First-principles data

We ran ωB97M-V//r2SCAN+rVV10 on the reaction Zn* + 2 F* + 2 Al(CH3)3(g) → Zn vacancy + Zn(CH3)2(g) + 2 AlF(CH3)2(g) at a top Zn atom (originally bonded to 5 F) on (101) ZnF₂ surface (1.32 nm² surface cell) (remark: r2SCAN+rVV10 missed its lab check on which materials etch) and found that its net reaction energy per atom removed is 1.07 eV.
When the reaction Ni* + 2 Cl* + en(g) → NiCl2(en)(g) (en = ethylenediamine) at the added Ni atom (originally bonded to 4 Cl) on NiCl2(10-14) with one added NiCl2 unit (1.44 nm² cell) is calculated with rev-vdW-DF2//r2SCAN+rVV10 (remark: not checked against measurements), the net reaction energy per atom removed is -0.85 eV.
When the reaction Hf* + 4 F* + 4 Zn(C2H5)2(g) → Hf vacancy + Hf(C2H5)4(g) + 4 ZnF(C2H5)(g) at a top Hf atom (originally bonded to 6 F) on (1̄11) HfF₄ surface (1.78 nm² surface cell) is calculated with HSE06-D3(BJ)//r2SCAN+rVV10 (remark: r2SCAN+rVV10 missed its lab check on which materials etch), the net reaction energy per atom removed is 7.61 eV.
When the etch reaction SnF4(s) + 2 H2(g) → SnH2F2(g) + 2 HF(g) of SnF₄(s) (I4/mmm) is calculated with r2SCAN+rVV10, the net reaction energy per atom removed is 2.69 eV.